Calculated properties

Crystal; Space group; Functional; Electron band mass [mₑ]
SnZnSi2O6; R3; rev-vdW-DF2; 0.93